* VMnIrAu (Pmmm): r²SCAN+rVV10 (remark: doubtful) density of states within about 0.2 eV of the Fermi level 0.469 states/eV per atom, mean Fermi velocity 3.982 10⁵ m/s, spin polarisation near the Fermi level -63.61 %, largest spin moment on one atom 3.734 μB, orbital moment of the most magnetic element 0.004 μB
* FeRh4AgGa2 (#123): PBEsol density of states within about 0.2 eV of the Fermi level 0.503 states/eV per atom, spin polarisation near the Fermi level -9.20 %, largest spin moment on one atom 3.147 μB, magnetocrystalline anisotropy (positive for an easy axis) -0.073 meV/atom, magnetocrystalline anisotropy per volume (positive for an easy axis) -0.850 MJ/m³, orbital moment of the most magnetic element 0.065 μB